Computed values

Crystal  Space group  System  Method  Strain energy [meV/atom]  Average in-plane stress (tensile positive) [GPa]
orthorhombic PbZrO3 (lead zirconate)  Amm2  under biaxial strain of +1% in the (010) plane  LDA  1.978  2.225